Crystal; System; Functional; Remark; Result
formation of C* and O* from surface-bound CO on the (110) facet of Mo with preadsorbed F at an areal density of 10.7 nm⁻²; 1.12 nm² cell; rev-vdW-DF2; "this method missed its lab check on clean surfaces' barriers; the layer has a lower arrangement that the search missed"; "activation energy of the reverse reaction from the separately adsorbed products 2.90 eV; ΔETS relative to the clean surface (gas-phase reference for both) 0.68 eV"
the reaction Si3H8* → SiH3SiHSiH3* + H* on Si-terminated NbSi2(10-12) precovered with 7.8 CH3 per nm²; 1.53 nm² cell; rev-vdW-DF2; "this method missed its lab check on clean surfaces' barriers; the surface itself rearranges; the layer rearranges into a higher form than its reference, and a lower one may exist; an adsorbed state may be short-lived; the barrier may be too high, as the path starts above the reactants' lowest state; may include a further rebuilding of the surface"; activation energy of the reverse reaction from the separately adsorbed products 0.94 eV
Si3H8* + Cl* → SiH3SiH2SiH2* + HCl* step on the (100) surface of CoSi, Co/Si-terminated and precovered with 8.5 Cl per nm²; 1.17 nm² cell; rev-vdW-DF2; "this method missed its lab check on clean surfaces' barriers; the surface itself rearranges; the layer rearranges into a higher form than its reference, and a lower one may exist; the barrier may be too high, as the path starts above the reactants' lowest state"; activation energy of the reverse reaction from the separately adsorbed products 1.71 eV
the reaction CH3CH2OH* → CH3CHOH* + H* on Ir(111) precovered with 1.9 (Cp) per nm²; 1.61 nm² cell; RPBE//rev-vdW-DF2; the layer has a lower arrangement that the search missed; activation energy of the reverse reaction from the separately adsorbed products 0.66 eV
the reaction HCOOH* → HCO* + OH* on Ru(0001) precovered with 2.0 CH2CHCHCH2 per nm²; 1.02 nm² cell; rev-vdW-DF2; "this method missed its lab check on clean surfaces' barriers; an adsorbed state may be short-lived"; activation energy of the reverse reaction from the separately adsorbed products 0.80 eV
the reaction Si3H8* → SiH3SiH2* + SiH3* on Ru/Si-terminated CsCl-type RuSi(110) precovered with 14.4 Si per nm²; 0.97 nm² cell; r2SCAN+rVV10//rev-vdW-DF2; "the same calculation in rev-vdW-DF2 missed its lab check on clean surfaces' barriers; the surface itself rearranges"; activation energy of the reverse reaction from the separately adsorbed products 1.60 eV
BH3* dissociation into BH2* + H* on the Rh(211) surface at an acac coverage of 1.7 nm⁻²; 1.78 nm² cell, acac: acetylacetonate; optB88-vdW//rev-vdW-DF2; "the same calculation in rev-vdW-DF2 missed its lab check on clean surfaces' barriers; an adsorbed state may be short-lived"; activation energy of the reverse reaction from the separately adsorbed products 0.48 eV